First-principles data

DFT-HSE06 predicts that a LiVSi2O6 clinopyroxene(001) slab [C2/c] (9.9 Å thick) has a CBM depth below vacuum of 4.30 eV.

DFT-r2SCAN predicts that a sheet of GeGaSbSe (remark: doubtful) has a CBM depth below vacuum of 4.09 eV.

DFT-r2SCAN gives an ordered Cd0.6Hg0.4S(010) slab [Imm2] (10.3 Å thick) a CBM depth below vacuum of 4.54 eV.

HSE12s predicts that the (0001) surface of Ag2ZrCl6 [R-3] (17.5 Å film) has a CBM depth below vacuum of 4.20 eV.

DFT-r2SCAN predicts that an InAl2P2Sb(010) slab [Imm2] (12.4 Å thick) has a CBM depth below vacuum of 4.20 eV.

BLYP predicts that the (11-20) surface plane of CdZn2S3 (cadmium zinc sulfide) [R3m] (7.8 Å thick) has a CBM depth below vacuum of 3.22 eV.

optB86b-vdW predicts that an Y2CN2O2(11-20) slab [P-3m1] (3.7 Å thick) has a CBM depth below vacuum of 2.11 eV.

DFT-HSE06 gives the (11-20) surface plane of Pb2O3 (lead oxide) [R-3] (11.5 Å thick) a CBM depth below vacuum of 4.42 eV.

DFT-HSE06 predicts that an YAsS(010) slab [Pnma] (7.5 Å thick) has a CBM depth below vacuum of 4.21 eV.

BEEF-vdW predicts that the (010) surface of Ag2HgSnS3Te [Cm] (8.2 Å film) has a CBM depth below vacuum of 4.83 eV.

N12-SX gives a (100) film of PtSiS (about 9 Å thick) a CBM depth below vacuum of 4.47 eV.

PBEsol+D3(BJ) predicts that an ultrathin sheet of ordered GaTe0.5S0.5 [C2/m] (1-layer slab) has a CBM depth below vacuum of 4.24 eV.